Calculated properties

- Ni₄Zn in R3̄m, #166: r²SCAN unscreened plasma energy of free electrons 5.06 eV, least unscreened plasma energy over polarisations 4.08 eV, lowest plasmon 11.49 eV, plasmonic quality −ε1/ε2 at 633 nm 0.58, sunlight absorbed by an opaque piece 29 %, daylight through a 10 nm film 21 %
- Rb2BaMgCl6 in P21/c: r2SCAN+rVV10 distance to the next valence band 0.00 eV